First-principles data

At the r2SCAN level, CdCu2La2 (space group P4/mbm) shows a mean atomic volume of 24.1 A^3/atom. At the r2SCAN level, CaV2O6 (space group I4/mmm) shows a mean atomic volume of 13.0 A^3/atom.